DFT results

Calculations on Pt3Sr7 (P63mc, hexagonal) with DFT (PBE) yield a net magnetic moment of 0.0 μB per atom. With r2SCAN meta-GGA, we obtain for LiTaPd2 (C2/m) a net magnetic moment of 0.0 μB per atom. Calculations on Br4NbOTl (P4, tetragonal) with r2SCAN meta-GGA yield a net magnetic moment of 0.0 μB per atom. Calculations on Sb2SrV2 (I4/mmm, tetragonal) with r2SCAN meta-GGA yield a net magnetic moment of 0.0 μB per atom. With r2SCAN+rVV10, we obtain for CsCu2I3 (I-4) a net magnetic moment of 0.0 μB per atom. Calculations on NaHF2 (I4/mcm) with HSE06 hybrid DFT yield a net magnetic moment of 0.0 μB per atom. Calculations on Lu3PS3 (Pmmm) with r2SCAN meta-GGA yield a net magnetic moment of 0.0 μB per atom. Calculations on Cs3I9Sn2 (P3m1, trigonal) with r2SCAN+rVV10 yield a net magnetic moment of 0.0 μB per atom. Calculations on Fe2ReV (F-43m, cubic) with r2SCAN meta-GGA yield a net magnetic moment of 1.2 μB per atom. With r2SCAN meta-GGA, we obtain for CsCu2O2Rb (Immm, orthorhombic) a net magnetic moment of 0.0 μB per atom. With r2SCAN+rVV10, we obtain for Cl6Li2Tc (R-3, rhombohedral) a net magnetic moment of 0.0 μB per atom. With r2SCAN+U, we obtain for LiFe3V2O8 (C2/m) a net magnetic moment of 0.1 μB per atom. Calculations on Be4Ni3Rh (Im-3m, cubic) with DFT (PBE) yield a net magnetic moment of 0.0 μB per atom. With r2SCAN+U, we obtain for MgO3Pt (Fddd, orthorhombic) a net magnetic moment of 0.0 μB per atom. With r2SCAN meta-GGA, we obtain for Al3C2O2Sc (P3m1, trigonal) a net magnetic moment of 0.0 μB per atom. Calculations on Bi2CoY6 (P-62m, hexagonal) with r2SCAN meta-GGA yield a net magnetic moment of 0.4 μB per atom. Calculations on potassium trifluoroargentate(II) (Fd-3m, cubic) with r2SCAN meta-GGA (remark: the magnetic order is undecided) yield a net magnetic moment of 0.2 μB per atom. Calculations on Sc2RhAuSb2 (I-42d) with DFT (PBE) yield a net magnetic moment of 0.0 μB per atom. With r2SCAN meta-GGA, we obtain for RbCrH2S (Cmcm) a net magnetic moment of 0.0 μB per atom. Calculations on AgF6Tl (P42/m, tetragonal) with r2SCAN meta-GGA yield a net magnetic moment of 0.0 μB per atom. With r2SCAN meta-GGA, we obtain for Cd2Cu3Sn (P63/mmc, hexagonal) a net magnetic moment of 0.0 μB per atom. Calculations on Br2Mg2S (R-3m, rhombohedral) with r2SCAN+rVV10 yield a net magnetic moment of 0.0 μB per atom. With r2SCAN+rVV10, we obtain for K2Be5C3N8 (P1) a net magnetic moment of 0.0 μB per atom. Calculations on Au2LiO4Pt (C2/m, monoclinic) with r2SCAN meta-GGA yield a net magnetic moment of 0.0 μB per atom.